MACE-MPA-0+D3(BJ) (machine-learned potential) gives In5P3SO2 (Pmm2) a heat of formation of -0.5 eV/atom.

PBEsol+D3 gives Ba4P2ClBr (P2/m, #10) a theoretical VBM–CBM gap of 1.4 eV.

rSCAN gives TaW3Mo4 (Pmmm, #47) (remark: doubtful: it includes the strain energy of another functional's geometry) a heat of formation of -0.1 eV/atom.

r2SCAN meta-GGA gives Cs2SnGeF2Br4 (Pm, #6) (remark: doubtful: two programs disagree under PBEsol) a max. Γ phonon freq. (computed cell) of 519.4 1/cm.

PET-MAD-S 1.6 (machine-learned potential) gives NbW (Imma, #74) a mean atomic volume of 17 Å³/atom.

BEEF-vdW gives Ca3MgCu2 (P4/mmm, #123) a compression modulus of 29 GPa.

r²SCAN+SOC predicts that BaSr3Ni4Si4 (I4mm, #107) (at 2 GPa) has a near-Fermi-level density of states (DOS, window half-width ≈ 0.4 eV) of 0.633 states/eV per atom.

PBEsol+DMFT predicts that CdMnTe2 (Pmm2, #25) (remark: not the ground state) has a largest lasting magnetic moment of any d shell in the paramagnetic regime of 4.820 μB and a maximum short-time (τ = 0) d-shell moment of 4.839 μB.

WC predicts that Nb3Ru2Mo2 (R-3m, #166) has a theoretical VBM–CBM gap of 0.0 eV.

PET-OMat-S (machine-learned potential) predicts that LuSc3In2N6 (P3m1) has a lowest zone-centre optic mode frequency (negative when imaginary) of 64.33 1/cm.

CAM-B3LYP+SOC gives Y2Sc2AlN5 (R3m, #160) (-1% uniaxial strain along [1-100]) a theoretical direct gap E_g,dir of 4.940 eV, an energy relative to the unstrained structure of 1.076 meV per atom and a uniaxial stress (+ tensile, − compressive) of -2.914 GPa.

PET-OMat-S+D3(BJ) (machine-learned potential) predicts that Ag2CaO4 (I41/a, #88) has a directionally averaged lattice thermal conductivity κ_L at 300 K of 11.10 W m-1 K-1, a basal-plane (⊥ c) lattice thermal conductivity at T = 300 K of 11.31 W m-1 K-1, a c-axis lattice thermal conductivity at 300 K of 10.66 W m-1 K-1 and a directionally averaged lattice thermal conductivity at 300 K without isotope scattering of 11.19 W m-1 K-1.

HSE06 hybrid DFT predicts that YV2Ga2 (I4/mmm, #139) (at 10 GPa) (remark: without LO-TO splitting) has a highest phonon wavenumber at q = 0 (without LO–TO splitting) of 301 1/cm.

r2SCAN meta-GGA gives bridgmanite (MgSiO3) (Pnma) a lowest zone-centre optic mode frequency (negative when imaginary) of 180.5 1/cm.

DFT (PBEsol) predicts that MgLa3N (Pm-3m, #221) has a compression modulus of 61 GPa.

r2SCAN meta-GGA predicts that Pd5Mg (P-62m) (on the lattice of Pd5Zn) has a direction-averaged Drude plasma frequency of 3.959 eV, a Drude ħω_p (ab-plane component) of 4.092 eV, an intraband plasma frequency ω_p (E ∥ c) of 3.677 eV, a product of resistivity and electron mean free path, averaged over directions of 12.29 10⁻¹⁶ Ω m², an in-plane ρλ product of 11.58 10⁻¹⁶ Ω m² and a product of resistivity and electron mean free path along the c direction of 13.99 10⁻¹⁶ Ω m².

SCAN+rVV10 predicts that CoIr3Sb4Te4 (R3, #146) (+1.2% biaxial strain in the (0001) plane) has an energy relative to the unstrained structure of 4.918 meV per atom and a mean biaxial stress (tension positive) of 3.051 GPa.

r2SCAN meta-GGA gives WIr2 (Cmcm) an electron-phonon interaction constant lambda of 0.379 and a mean free path of electrons at 300 K of 7.461 nm.

HSE06 hybrid DFT gives NbPdGa (P-6m2, #187) a near-Fermi-level density of states (DOS, window half-width ≈ 0.2 eV) of 0.344 states/eV per atom and an average v_F of 2.548 10⁵ m/s.

HSE06 hybrid DFT gives AlNbO4 (Cmmm, #65) a compression modulus of 232 GPa.

r2SCAN meta-GGA gives CuPt-ordered GaAlAs2 (R3m) (+1.5% biaxial strain in the (0001) plane) a lattice strain perpendicular to the (0001) planes of -0.678 %.

MACE-MPA-0 (machine-learned potential) gives MgHg4STe4 (Imm2, #44) (-1% uniaxial strain along [001]) an energy relative to the unstrained structure of 0.259 meV per atom and a uniaxial stress (+ tensile, − compressive) of -0.239 GPa.

DFT (PBEsol) predicts that MgY2Cd (P4mm) has a theoretical VBM–CBM gap of 0.0 eV.

rMS-RPBEl gives CoTe2 (P-3m1) a near-Fermi-level density of states (DOS, window half-width ≈ 0.2 eV) of 0.428 states/eV per atom.

r2SCAN meta-GGA predicts that LiVF6 (C2/m, #12) (-1.2% uniaxial strain along [001]) has a lowest zone-centre optic mode frequency (negative when imaginary) of -38.07 1/cm, a ⟨ε_∞⟩ of 2.444 and a polarization-averaged long-wavelength refractive index of 1.563.

SOGGA predicts that RuRh4Al5 (P4/mmm, #123) (on the lattice of RuCo4Al5) has a near-Fermi-level density of states (DOS, window half-width ≈ 0.2 eV) of 0.203 states/eV per atom.

v2-sregTM gives AgGaO2 (I-42d, #122) (+2.4% uniaxial strain along [110]) a theoretical direct gap E_g,dir of 0.331 eV. When unstrained AgGaO2 (β, Pna21) is measured, the band gap is 2.1 eV.

r2SCAN meta-GGA gives SrSbS2Cl (C2/m, #12) a hole effective mass (harmonic mean over directions) of 2.374 m₀.

PET-MAD-S 1.6 (machine-learned potential) gives AgTlTe2 (C2/m) a max. Γ phonon freq. (computed cell) of 121.7 1/cm.

PBEsol+SOC gives ScAu4 (I4/m, #87) a theoretical VBM–CBM gap of 0.0 eV.

DFT (PBEsol) predicts that Cd2Zn3O5 (Cm) (-2.4% uniaxial strain along [100]) (remark: without LO-TO splitting) has a highest phonon wavenumber at q = 0 (without LO–TO splitting) of 543 1/cm.

DFT (PBEsol) predicts that BaAs2B2O7 (R32, #155) has a density of 4.567 g/cm3, an average nearest-neighbor distance ⟨d_NN⟩ of 1.630 Å, a unit-cell parameter a of 4.907 Å, a unit cell dimension c of 22.01 Å and an avg. NN distance at the As site (3 neighbors) of 1.792 Å.